Calculated properties

| compound | functional | first-electron thermal trap depth below the CBM [eV] | vertical excitation energy of the first trapped electron to the conduction band edge [eV] | E_bind [eV] |
|---|---|---|---|---|
| isolated Sn center in HfO₂:Sn for Δμ(O) = −1 eV | VASP (HSE06 single points, Freysoldt) | 0.770 | 1.93 | 0.000 |